First-principles data

LDA+U predicts that CoRhTe2Br2 (Pm) has an energy of mixing from CoTeBr and RhTeBr in the R3m structure of 8.280 meV/atom.